PBE run on Nb₆AlSn [Pm3̄] finished: shear modulus = 38 GPa, Young's modulus = 106 GPa
LDA run on Ti₂OTe₂ [I4/mmm] finished: density = 5.93 g/cm³, states at Fermi level = 0.66 per eV per atom
DD-RSH-CAM with spin-orbit coupling run on zircon (ZrSiO₄) finished: computed excess of the least direct gap over the band gap by DD-RSH-CAM = 0.33 eV
r2SCAN+rVV10 run on MnCu₃As [P4/nmm] finished: net magnetic moment = 0.00 μB per atom